Calculated properties

| crystal | space group | method | result |
|---|---|---|---|
| AlAsS<sub>3</sub> | C2/m, No. 12 | r2SCAN+rVV10 | aluminum 3p occupation number per atom 1.7; arsenic 4s occupation number per atom 1.8; barycentre of the filled part of the As 4s band referenced to the valence band edge E<sub>v</sub> -10.62 eV; arsenic 4p occupation number per atom 2.8; sulfur 3p occupation number per atom 4.5; barycentre of the filled part of the S 3p band referenced to the valence band edge E<sub>v</sub> -2.65 eV |
| Pr<sub>6</sub>Mg<sub>23</sub>C | Fm-3m, No. 225 | r2SCAN meta-GGA | real part of the dielectric function at 633 nm -9.4; ε<sub>2</sub> at 633 nm 24 |
| Ni<sub>3</sub>Cr(PO<sub>4</sub>)<sub>4</sub> | Pm, No. 6 | r2SCAN+U | maximum ρλ over the transport axes 879 ×10⁻¹⁶ Ω m²; degree of transport spin polarisation 100 % |
| SrIrCuAl<sub>5</sub> | Imm2, No. 44 | r2SCAN meta-GGA | ω<sub>p</sub> 4.41 eV; rms Fermi velocity ⟨v_F²⟩^(1/2) 7.08 ×10⁵ m/s; ρ<sub>0λ</sub> product 19.5 ×10⁻¹⁶ Ω m²; lowest Drude plasma frequency 3.79 eV; ħω_p (max) 5.32 eV; resistivity × MFP along the best axis 13.8 ×10⁻¹⁶ Ω m² |
| Cs(UO<sub>2</sub>)<sub>2</sub>(C<sub>2</sub>O<sub>4</sub>)<sub>2</sub>(OH)·H<sub>2</sub>O | P2<sub>1</sub>/m, No. 11 | HSE06 hybrid DFT | theoretical energy band gap 4.28 eV |
| Li<sub>3</sub>TiPt<sub>4</sub> | I4/mmm, No. 139 | r2SCAN meta-GGA | titanium 3d occupation number per atom 2.8; occupied Ti 3d band center relative to the Fermi level -3.28 eV; platinum 5d occupation number per atom 9.1; occupied Pt 5d band center relative to the Fermi level -3.46 eV |
| Zn2PtBr8 | C2/m | HSE06 hybrid DFT | theoretical smallest valence-to-conduction band separation at the same k-point 2.38 eV; theoretical fundamental gap including spin–orbit effects 2.14 eV; theoretical minimum direct band gap with spin-orbit coupling 2.28 eV |
| Mg2Pd5Ag | I4/mmm | r2SCAN meta-GGA | E<sub>f</sub> -0.44 eV/atom |
| Ti<sub>4</sub>Nb<sub>3</sub>Pd | Pmmm, No. 47 | r2SCAN meta-GGA | d<sub>NN</sub>(Ti–Pd) 2.73 Å; d<sub>NN</sub>(Ti–Nb) 2.79 Å |
| Zn2As2O7 | C2/m | r2SCAN meta-GGA | electron effective mass in a direction tilted 13 degrees from the c axis 0.31 m₀; effective mass of electrons at an angle of 13° to the normal of the (100) plane 0.32 m₀; electron effective mass m<sub>e</sub>* along the b direction 0.33 m₀ |
| Zr<sub>3</sub>FeN | Cmcm, No. 63 | r2SCAN meta-GGA | cell volume per atom 16.4 Å3/atom |
| sodium tetrachloromercurate(II) | Cmmm, No. 65 | r2SCAN+rVV10 | d<sub>NN</sub>(Hg–Cl) 2.67 Å; d<sub>NN</sub>(Na–Cl) 2.77 Å |
| Zr<sub>5</sub>Ru<sub>6</sub>Zn | Immm, No. 71 | r2SCAN meta-GGA | imaginary dielectric function ε<sub>2</sub> (interband only) at 0.5 eV 35; imaginary dielectric function ε<sub>2</sub> (interband only) at 0.75 eV 27; imaginary dielectric function ε<sub>2</sub> (interband only) at 1 eV 24; imaginary dielectric function ε<sub>2</sub> (interband only) at 1.25 eV 21; imaginary dielectric function ε<sub>2</sub> (interband only) at 1.5 eV 26; imaginary dielectric function ε<sub>2</sub> (interband only) at 2 eV 21 |
| ScPdPt<sub>6</sub> | P4/mmm, No. 123 | r2SCAN meta-GGA | imaginary dielectric function ε<sub>2</sub> (interband only) at 0.5 eV 128; imaginary dielectric function ε<sub>2</sub> (interband only) at 0.75 eV 82; imaginary dielectric function ε<sub>2</sub> (interband only) at 1 eV 43; imaginary dielectric function ε<sub>2</sub> (interband only) at 1.25 eV 35; imaginary dielectric function ε<sub>2</sub> (interband only) at 1.5 eV 26; imaginary dielectric function ε<sub>2</sub> (interband only) at 2 eV 25 |
| C10H11BrClNO3 | P21 | r2SCAN+rVV10 | rigidity modulus 6.2 GPa; Young's modulus 16.4 GPa; Poisson's ratio σ 0.33; density 1.91 g/cm3; K 14.4 GPa; universal anisotropy index A^U 4.5 |
| potassium lanthanum tetraphosphate | P2<sub>1</sub>, No. 4 | r2SCAN meta-GGA | theoretical smallest valence-to-conduction band separation at the same k-point 5.90 eV |